Calculated properties

We ran r2SCAN on rhombohedral V5Mn4Fe2 (R-3m) and found that its magnetic moment is 0.39 μB per atom.
When rhombohedral Zn6Al10B (R-3m) is calculated with r2SCAN, the magnetic moment is 0.00 μB per atom.
When Zr2SnC MAX phase (P63/mmc) is calculated with r2SCAN, the volume is 18.1 Å³ per atom.
When monoclinic vanadium(V) oxide (C2/m) is calculated with r2SCAN+rVV10, the electron self-trapping energy is 0.14 eV and the depth of the self-trapped electron's level is 0.44 eV.
When hexagonal Ge3Sb2O9 (P63/m) is calculated with HSEsol, the formation energy is -1.61 eV per atom.
We ran vdW-DF-cx on tetragonal TaSiAs (P4/nmm) and found that its formation energy is -0.56 eV per atom.
When a neutral vacancy on the antimony sublattice in orthorhombic SbSF (Pna21) is calculated with r2SCAN+rVV10, the change of the net moment by a vacancy is 0.00 μB.
We ran r2SCAN on tetragonal Cu3Pb (P4/nmm) and found that its formation energy is 0.11 eV per atom.
We ran PBEsol on orthorhombic Os2GeSi2 (Pbcn) and found that its shear modulus is 130 GPa and its Young's modulus is 327 GPa.
We ran r2SCAN on the (210) surface of orthorhombic La2SnO5 (Pnma) and found that its surface energy is 0.77 J/m².
When cubic Ge15P8Te3Se (Pm-3n) is calculated with r2SCAN+rVV10, the density is 5.47 g/cm³ and the cohesive energy is 3.70 eV/atom.
When trigonal Ba23Pb(BO3)8P8 (P3m1) is calculated with r2SCAN, the volume is 22.3 Å³ per atom.
We ran r2SCAN on orthorhombic Nb5Ge3B (Pnma) and found that its magnetic moment is 0.00 μB per atom.
We ran PBEsol on the (107) surface of ThZrBi (I4/mmm) and found that its surface energy is 1.25 J/m².
When the (0001) surface of trigonal KHf2As3 (P-3m1) is calculated with r2SCAN+rVV10, the work function is 1.63 eV.
When wurtzite beryllium telluride is calculated with r2SCAN+rVV10, without spin-orbit coupling, averaged at 300 K, over all directions, the mean hole mass is 0.59 mₑ.
When the (211) surface of tetragonal ReCo8 (I4/mmm) is calculated with r2SCAN, the work function is 4.65 eV.
When tetragonal CsRbAuTl2In4 (I4mm) is calculated with r2SCAN+rVV10, the bulk modulus is 22 GPa.
We ran r2SCAN on CoAu4Al4 (Cmmm) and found that its calculated band gap is 0.00 eV.
When tetragonal TlMg3In5Te12 (I-4) is calculated with r2SCAN+rVV10, the shear modulus is 14 GPa and the Young's modulus is 36 GPa.
We ran r2SCAN+rVV10 with independent particles and G0W0's gap, at long wavelengths on monoclinic Ga5O6N (C2/m) (gap: G0W0, wavelength: 589, thickness: 500) and found that its long-wave refractive index by independent particles is 1.88 and its long-wave birefringence by independent particles is 0.027.
When monoclinic Ni6Cd3Sn2 (C2/m) is calculated with r2SCAN, the formation energy is -0.05 eV per atom.
We ran r2SCAN on orthorhombic La3CBi (Cmmm) and found that its shear modulus is 28 GPa and its Young's modulus is 72 GPa.
We ran r2SCAN on SnV16S24 (P-1) and found that its formation energy is -1.21 eV per atom.
We ran r2SCAN on orthorhombic FeCo2Si3 (Cmmm) and found that its bulk modulus is 243 GPa.
When LuB (Cmcm) is calculated with r2SCAN, the bulk modulus is 81 GPa.
When the (11-22) surface of hexagonal TaW3N6 (P63/mcm) is calculated with r2SCAN, the work function is 4.91 eV.
When trigonal Li8Ga3C18 (P3m1) is calculated with r2SCAN+rVV10, the magnetic moment is 0.00 μB per atom.
When monoclinic CuNi3O5 (Cm) is calculated with r2SCAN (remark: the magnetic order is undecided), the largest atomic moment is 1.51 μB and the magnetisation is 0.04 T.
We ran r2SCAN on the (100) surface of Sr3NiCu3 (C2/m) (no spin) and found that its work function is 2.58 eV.
We ran r2SCAN on the (02-21) surface of trigonal MgPt2Al2 (P-3m1) and found that its surface energy is 1.30 J/m².
When Ag8Cu8Al15ReS32 (P-4) is calculated with r2SCANh, the calculated band gap is 1.23 eV.